Simulation summary

When Ga2SeTe2 (Cc) is calculated with WC (remark: doubtful: it includes the strain energy of another functional's geometry), the formation energy is -0.35 eV per atom.
We ran GGA-PBEsol on TaW5 (Cmmm) and found that its longitudinal speed of sound in a polycrystal is 5.088 km/s, its transverse speed of sound in a polycrystal is 2.730 km/s and its elastic Debye temperature is 360.6 K.
We ran MACE-MPA-0 (machine-learned potential) on MgPd3Sc2 (P4/mmm) and found that its volume is 17.5 Å³ per atom.
We ran GGA-PBEsol on MoTaTiW (Pm) and found that its phonon-limited resistivity at 300 K is 16.4 μΩ cm.